With rev-vdW-DF2//r2SCAN+rVV10, we obtain for the reaction HfCp2Me2 → Hf(C5H5)2Me* + Me* (HfCp2Me2 = bis(cyclopentadienyl)dimethylhafnium) at a full inhibitor layer of acetylacetone (enol) (bound by Hacac → C5H7O2* + ½ H2; 2.7 per nm²) on W(110) (clean surface) (surface cell area 1.48 nm²) (remark: not checked against measurements; from a constrained structure, not a true saddle; the inhibitors move aside, over an unknown barrier) a transition-state energy (relative to the separated reactants) of 2.05 eV, an activation barrier (from the adsorbed state) of 2.61 eV and a shift of the transition-state energy by the inhibitor (inhibited less uninhibited surface, each at its best site) of 3.93 eV. Calculations on a Zn atom (bonded to 4 O at 1.92 to 2.07 Å) in amorphous InGaZnO4 of low density (4.75 g/cm³) (defect-free, quenched sample 8) with r2SCAN (remark: such values missed their lab check; a learned potential made the glass) yield a quadrupole coupling C_Q of ⁶⁷Zn of 22.4 MHz and a field-gradient asymmetry η of 0.64. With r2SCAN on HSE06 geometries, we obtain for interstitial Y in diamond cubic Si in Fd-3m (charge 0, spin 3/2, about Td symmetry, nucleus: Si with 4 Si at 2.35 Å, 5.97 Å from the atom with the most spin, mean of 12 alike) (remark: the ground state is unsure; probably depends on the cell's size; the isotropic part lacks core polarization) an isotropic ²⁹Si hyperfine coupling a of -6.11 MHz and an axial ²⁹Si hyperfine coupling b (A∥ = a + 2b) of -0.22 MHz. Calculations on the reaction [Pb(H2O)6]²⁺ + C6H5N3 ⇌ [Pb(C6H5N3)(H2O)4]²⁺ + 2 H2O in aqueous solution (ligand, in any protonation state: benzotriazole) with DLPNO-CCSD(T)/CBS//B3LYP-D4 plus ωB97M-V/SMD solvation with no outer waters (remark: the same calculation in ωB97M-V/SMD missed its lab check; the method's mean absolute error on like measurements is 9.5 log units) yield a log10 of the binding constant at 25 °C of -0.8. Calculations on bond scission in a free SiH3(OH) molecule to form SiH3 and OH with r2SCAN-D4//ωB97X-D3(BJ) (remark: not checked against measurements) yield a bond dissociation energy at 0 K of 4.98 eV. Calculations on wurtzite AlN with B on 8.33% of the cation sites ((0001) film at 0% biaxial strain, one quasi-random Al44B4N48 cell, uniform polarization reversal through the layered hexagonal structure) with r2SCAN+rVV10 yield a spontaneous polarization (half the charge switched along c) of 138.9 μC/cm², a mean travel of the anions relative to the cations of 1.162 Å and an effective charge of an anion over its travel of -2.97 e. Calculations on the elementary step N2H4* + * → NH2NH* + H* on Ru(10-11) with rev-vdW-DF2 (remark: not checked against measurements) yield a reaction energy (each species adsorbed separately) of -0.89 eV. Calculations on the Al adatom on Al-terminated Cmmm Al2Ti(001) (ideal cut, lowest-energy termination, with the a axis shorter than b) with RPBE (remark: the same calculation in r2SCAN missed its lab check on pure metals' adatoms; this ideal face wouldn't be stable in equilibrium) yield a migration barrier (along [100]) of 0.51 eV, a migration barrier counted from the lowest metastable state on its path (along [100]) of 0.07 eV and a migration barrier (across [100]) of 0.93 eV. Calculations on the reaction C6H18NSi2* + H2 → SiMe3(NHSiMe3) + H* at a full inhibitor layer of hexamethyldisilazane (bound by SiMe3(NHSiMe3) → Si2C6H18N* + ½ H2; 1.7 per nm²) on pristine TiN(100) (in-plane cell area 1.78 nm², pressure of the gas 10 Pa) with transition-state theory on r2SCAN+rVV10 (remark: this method missed its lab check on layers' densities and losses) yield a log10 of the net rate per site in s⁻¹, ignoring competing reactions (150 °C) of -6.8, a log10 of the net rate per site in s⁻¹, ignoring competing reactions (250 °C) of -3.3, a log10 of the net rate per site in s⁻¹, ignoring competing reactions (350 °C) of -1.1 and a log10 of the net rate per site in s⁻¹, ignoring competing reactions (450 °C) of -0.3. With ωB97M-V//r2SCAN+rVV10, we obtain for MoO2Cl2 adsorbed at the bare (10-10) facet of AlN (adsorbed without dissociation, 1.08/nm²) (remark: not checked against measurements; partly dissociated, with a bond stretched by over 18%; at best metastable, as a reacted form is lower in r2SCAN+rVV10) an adsorption energy (negative if bound) of -4.51 eV. Calculations on La_i diffusion in beta-Si3N4 (path: the lowest for long-range travel along one line, charge +3) with PBEsol (remark: not checked against measurements) yield a lowest principal value of the saddle's elastic dipole less the ground state's orientation average (positive if it expands the crystal) of -2.4 eV, a middle principal value of the saddle's elastic dipole less the ground state's orientation average (positive if it expands the crystal) of 0.5 eV and a highest principal value of the saddle's elastic dipole less the ground state's orientation average (positive if it expands the crystal) of 0.5 eV. With rev-vdW-DF2, we obtain for CH2CHCHCHO adsorbed on the Rh (111) facet a net Bader charge on the adsorbate of -0.39 e, a work function change on adsorption (one adsorbate per 1.01 nm²) of -0.60 eV and a highest harmonic wavenumber of the adsorbate of 3097 cm-1. With HSE06, we obtain for a Si dangling bond (backed by three O) with added F near the interface of SiO2 on Si(001) (model 3) (3.6 Å into the a-SiO2 from interface 2) (remark: one site in one model; the site was built around H, so may be tight; a lower structure may be missing; not checked against measurements) a binding energy (positive if bound) relative to a free F atom (charge 0 before and after) of 6.94 eV, a binding energy (positive if bound) relative to a free F atom (Fermi level at the VBM of Si) of 6.86 eV, a binding energy (positive if bound) relative to a free F atom (Fermi level at mid-gap of Si) of 6.94 eV and a binding energy (positive if bound) relative to a free F atom (Fermi level at the CBM of Si) of 6.94 eV. With LAK + Boltzmann transport with a constant mean free path, we obtain for shandite-type Ni3Sn2S2 in R-3m (cell and coordinates from the r²SCAN meta-GGA) (remark: not checked against measurements) a transverse orbital magnetoresistance Δρ/ρ (averaged over three axes, with field times mean free path at 100 T nm) of 1.5 %, a transverse orbital magnetoresistance Δρ/ρ (averaged over three axes, with field times mean free path at 1000 T nm) of 44 %, a longitudinal orbital magnetoresistance Δρ/ρ (averaged over three axes, with field times mean free path at 100 T nm) of 1.3 % and a longitudinal orbital magnetoresistance Δρ/ρ (averaged over three axes, with field times mean free path at 1000 T nm) of 23 %. Calculations on a Si atom (in H8NSi3; bonded to 2 H and N, and to 3 O of the surface) of reacted trisilylamine (split into H8NSi3 (on Al and O) and H (on Al)) on Al2O3(0001) (α phase, clean surface) (adsorbed at an areal density of 0.73/nm²) with PBEsol ΔSCF on r2SCAN+rVV10 geometries (remark: not checked against measurements; other products may be lower) yield a core-level Si 2p3/2 binding-energy shift (relative to Si bonded to 3 H and N in gaseous SiH3(NSi2H6)) of -1.00 eV. With B3LYP-D4/C-PCM, we obtain for the scission of the Al-N bond in [Al(OH)3-NH2]⁻ (a model cluster for AlN in alkaline media) by OH⁻ in aqueous solution (3 extra explicit H2O, [etchant] = 1 M, hydrolysis pathway) (remark: this method missed its lab check; continuum solvation is poor at so high a charge; the metal has fewer neighbors than in many solids, so may react far more easily than its film; the metal may hold too few waters; ωB97M-V's barriers on metals are below measured ones) a Gibbs energy rise at 25 °C (between the two points that set ωB97M-V's barrier) of 6.7 kJ/mol. Calculations on MoO2Cl2 adsorbed on a full inhibitor layer of methanesulfonic acid (bound by MeSO3H + OH* → CH3SO3* + H2O; 3.4 per nm²) on non-crystalline SiO2 with 4.1 surface OH groups per square nanometer (in-plane cell area 1.45 nm², pressure of the gas 10 Pa) with transition-state theory on rev-vdW-DF2//r2SCAN+rVV10 (remark: not checked against measurements; one patch of a glass that a learned potential made; the slab has a lower form; with estimated vibrations) yield a log10 of the equilibrium fractional coverage by the intact molecule, ignoring reactions (400 °C) of -10.0. With ωB97M-V//ωB97X-D3(BJ), we obtain for gaseous RhF(NH2) (name: amidofluororhodium) (remark: not checked against measurements; a ground state's spin is unsure) an adiabatic ionization energy of 9.16 eV, a vertical electron affinity of 1.82 eV and an adiabatic electron affinity of 1.97 eV. With r2SCAN, we obtain for interstitial Br in CuAl2 in I4/mcm (under 1 bar of Br2, if no compound forms) (remark: not checked against measurements; the small cell strains the interstitial, raising its energy) a log10 of the solubility in Br atoms per host atom (100 °C) of -39.9, a log10 of the solubility in Br atoms per host atom (400 °C) of -24.4 and a log10 of the solubility in Br atoms per host atom (800 °C) of -17.1. With HSE06, we obtain for an O vacancy with added NH near the a-HfO2/a-InGa3Zn2O8 interface (0.2 Å into the a-HfO2 from interface 1) (remark: one site in one model; a metastable level; this method missed its lab check) a transition level above valence band of amorphous InGa3Zn2O8 (+1/0) of 1.74 eV. Calculations on the neutral complex [MoF(OH)3(H2O)2] in water (spin-1 octahedral complex) with ωB97M-V/SMD//B3LYP-D4 with 12 explicit outer waters yield a total intrinsic atomic orbital charge on the outer waters of 0.04 e. With vdW-DF2, we obtain for ReF6 adsorbed on the clean Cu(111) surface (adsorbed without dissociation, 1.14/nm²) a shortest bond from adsorbate F to surface Cu of 2.18 Å. With LAK on r2SCAN geometries, we obtain for a Zn atom (bonded to 4 O and 1 H; to 5 O without the defect; 1.99 Å from the defect) at an O vacancy holding two H (charge 0; as two H on metals; the missing O was bonded to 3 In and 1 Zn; nearest metals Zn at 2.1 Å, In at 2.2 Å, In at 2.3 Å, In at 2.5 Å and Zn at 3.1 Å) in amorphous In-Ga-Zn oxide (In:Ga:Zn = 4:2:3) (remark: such values missed their lab check; a learned potential made the glass) a quadrupole coupling C_Q of ⁶⁷Zn of -21.8 MHz. Calculations on the anatase polymorph of TiO2 with substitution of 1 Ti by Y and 1 O by Cl in every 16 formula units (most stable configuration found, stress-free, Pm symmetry) with r2SCAN+rVV10 (remark: not checked against measurements) yield a share of O in the valence band edge of 0.92 and a share of Ti in the conduction band edge of 0.97. Calculations on an O atom (bonded to 3 Ga; 2.62 Å from the defect) at interstitial H (charge -1; as H on metal; nearest metals In at 2.0 Å, Ga at 2.1 Å, In at 2.2 Å, Ga at 2.6 Å and Ga at 3.0 Å) in amorphous In-Ga-Zn oxide (In:Ga:Zn = 2:2:1) with r2SCAN (remark: not checked against measurements; a learned potential made the glass; usually not the lowest form at this charge; without the cell's charged background, about 0.2 eV higher per unit of positive charge; with the core hole its sign may differ) yield an initial-state O 1s binding-energy shift (relative to its element's mean in the defect-free film) of 0.25 eV and an initial-state O 1s binding-energy shift (relative to the same atom without the defect) of -0.18 eV. Calculations on the ligand transfer F* + AlCl(CH3)2 → CH3* + AlFCl(CH3), which hands CH3 to a top Hf atom (originally bonded to 5 F and 3 O; already with 1 CH3 in place of as many F) on fluorinated (-111) facet of m-HfO2 carrying 18.3 F per square nanometre (1.31 nm² supercell) with transition-state theory on HSE06-D3(BJ)//r2SCAN+rVV10 (remark: r2SCAN+rVV10 missed its lab check on barriers; a higher saddle may lie on the way; a lower path may exist; a surface atom is also pulled from its site; the barrier may be largely the molecule's release from another site; the products lie above the transition state; the starting surface has a lower form; the surface is metastable, as it has a lower form) yield a log10 of the rate of crossing the barrier in s⁻¹ (from the gas at 1 Torr, per free site, 350 °C) of 0.8, a log10 of the rate constant of crossing the barrier in s⁻¹ (from the adsorbed state, 150 °C) of -3.8, a log10 of the rate constant of crossing the barrier in s⁻¹ (from the adsorbed state, 250 °C) of -0.7 and a log10 of the rate constant of crossing the barrier in s⁻¹ (from the adsorbed state, 350 °C) of 1.4. With r2SCAN on HSE06 geometries, we obtain for a vacancy of Ge in rutile GeO2 in P42/mnm (charge 0, spin 1, about Cs symmetry, nucleus: O with 1 O at 1.23 Å and 2 Ge at 2.13 to 2.17 Å, 1.23 Å from the atom with the most spin) (remark: a lower, rearranged state exists; the state is in doubt; the ground state is unsure; in a test radical the isotropic part was over 25% off the all-electron value) an isotropic ¹⁷O hyperfine coupling a of -28.6 MHz and an axial ¹⁷O hyperfine coupling b (A∥ = a + 2b) of 22.1 MHz. With ωB97M-V//ωB97X-D3(BJ), we obtain for dissociative electron attachment to gas-phase SnHF2 yielding SnHF⁻ + F (remark: not checked against measurements) a thermochemical threshold energy at 0 K of 2.35 eV. Calculations on Mo5SiB2 in I4/mcm (r2SCAN structure) with r2SCAN + Boltzmann transport with a constant mean free path (remark: this method missed its lab check; the bands' parts of the mean Hall coefficient nearly cancel, so unequal scattering could change even its sign) yield an apparent carrier density from the size of the mean Hall coefficient at 295 K of 13.2 ×10²² cm⁻³ and a Hall mobility at 295 K per nm of mean free path of 0.467 cm²/(V s). With optB88-vdW//rev-vdW-DF2, we obtain for the reaction Pt(CH3)2(cod)(g) + 1/2 Si2Cl6(g) → PtSi(s) + CH2CHCCH(g) + 1/2 C2H4(g) + 3/2 C2H2(g) + 2 CH3(g) + 3 HCl(g) (cod: 1,5-cyclooctadiene) (remark: this method missed its lab check, putting depositions too far uphill) an electronic reaction energy of 10.65 eV, a reaction free energy with each gas at 1 bar (200 °C) of 4.69 eV, a reaction free energy with each gas at 1 bar (300 °C) of 3.62 eV and a reaction free energy with each gas at 1 bar (400 °C) of 2.55 eV. Calculations on the gas-phase electron-impact dissociative ionization SnF(OH)3 + e⁻ → OH⁺ + SnF(OH)2 + 2e⁻ with B2GP-PLYP-D3(BJ)//ωB97X-D3(BJ) (remark: not checked against measurements) yield a thermochemical threshold energy at 0 K of 16.61 eV. With RPBE, we obtain for F segregant at the O-terminated Cu(111)/SiO2(0001) coincidence interface (SiO2 as α-quartz) (0.66 nm² of interface per solute atom, surface cell ratio 4:1, relative rotation 0°, residual SiO2 strain 2.8% / 2.8%) (remark: the same calculation in r2SCAN missed its lab check; an idealized interface, with no sites tried inside the SiO2; the fracture surfaces are metastable; the conductor would break within itself first; the bare oxygen-rich face may have a lower form) a Rice-Wang change in the work of separation per solute atom (negative if embrittling) (solute on the Cu fracture surface) of -1.07 eV.